reaction PtSi(s) + Pt(CH3)3Cp(g) → Pt2Si(s) + 9/2 C(s) + 7/2 CH4(g)
functional: r²SCAN+rVV10//rev-vdW-DF2
remark: this method missed its lab check, putting depositions too far uphill
electronic energy of reaction: -5.93 eV
reaction free energy at 200 °C with each gas at 1 bar: -7.22 eV
reaction free energy at 300 °C with each gas at 1 bar: -7.47 eV
reaction free energy at 400 °C with each gas at 1 bar: -7.70 eV

reaction Ti(C6H6)2(g) + 3 [Al(CH3)2Cl]2(g) + 9/2 H2(g) → Al3Ti(s) + 3 Al(CH3)Cl2(g) + 2 C6H6(g) + 9 CH4(g)
functional: r²SCAN+rVV10//rev-vdW-DF2
remark: this method missed its lab check, putting depositions too far uphill
electronic energy of reaction: -3.22 eV
reaction free energy at 200 °C with each gas at 1 bar: -5.92 eV
reaction free energy at 300 °C with each gas at 1 bar: -6.59 eV
reaction free energy at 400 °C with each gas at 1 bar: -7.23 eV